Computed values

| crystal | space group | method | result |
|---|---|---|---|
| Ti-V-Ga compound Ti4VGa5 | P4/mmm | r2SCAN meta-GGA | largest spin moment within a sphere 1.62 μB |
| thallium magnesium manganese bromide TlMgMnBr5 | C2/c | r2SCAN+U+rVV10 | largest spin moment within a sphere 4.42 μB |
| copper nickel gallium fluoride CuNiGaF6 | P-31c | r2SCAN+U | largest spin moment within a sphere 1.73 μB |
| lanthanum yttrium phosphide LaY2P | R-3m | r2SCAN+rVV10 | largest spin moment within a sphere 0.27 μB |
| Hf2Co2Si | Cmmm | r2SCAN meta-GGA | largest spin moment within a sphere 0.90 μB |
| Ni-Ga compound Ni3Ga | P63/mmc | r2SCAN meta-GGA | largest spin moment within a sphere 0.40 μB |
| strontium uranium zirconium oxide Sr2UZrO6 | P21/c | r2SCAN+U | largest spin moment within a sphere 1.66 μB; mean spin splitting in the top 1 eV of filled states 0.003 eV; mean spin splitting in the bottom 1 eV of empty states 0.026 eV |
| ScMnFeB2 | I-4m2 | r2SCAN meta-GGA | largest spin moment within a sphere 2.14 μB |